DFT results

[r²SCAN+rVV10] KLaSbH(001) surface (P4/nmm, no. 129): vacuum work function = 2.74 eV
[DFT (LDA)] LiSrPd4 (Cmmm), (041) surface: vacuum work function = 3.74 eV
[r²SCAN+rVV10] LiY2Os(331) surface (Fm-3m, no. 225): vacuum work function = 2.92 eV
[DFT (PBE)] La2Rh(100) surface (I4/mcm, no. 140): vacuum work function = 2.47 eV
[DFT (r2SCAN)] PdPtGe(212) surface (Pnma, no. 62): vacuum work function = 4.98 eV
[r²SCAN+rVV10] La2Th5Si12(0001) surface (P6/mmm, no. 191): vacuum work function = 3.28 eV
[DFT (PBE)] AuBe (Pm-3m), (110) surface: vacuum work function = 5.01 eV
[DFT (r2SCAN)] DyRuSi(101) surface (Pnma, no. 62): vacuum work function = 2.98 eV